Calculated properties

N₂H₄* → 2 NH₂* on F-precovered Ru(0001) (11.8 F/nm²), in-plane cell area 1.02 nm² / harmonic transition-state theory on RPBE//rev-vdW-DF2 (remark: any barrier to entering the layer is left out) / log10(sr) at 300 °C, with sr the reactive sticking coefficient without blocking by the layer: -3.3
elementary step MoO₂Br₂* → MoOBr₂* + O* on NH-covered Mo(110) with 10.7 preadsorbed NH per nm², in-plane cell area 1.12 nm² / harmonic transition-state theory on RPBE//rev-vdW-DF2 (remark: the barrier may be far too high, as the path may not begin at the reactant's lowest pose; the layer rearranges into a higher form than its reference, and a lower one may exist; may be too fast, as any rise to the separated fragments isn't counted) / log10(sr) at 300 °C, with sr the reactive sticking coefficient without blocking by the layer: -8.4